Simulation summary

With r2SCAN, we obtain for Tm4Ni2InGe4 [C2/m] a NN Ni–Ge separation of 2.35 Å, a NN In–Ge separation of 2.81 Å and a NN Tm–Ge separation of 2.86 Å.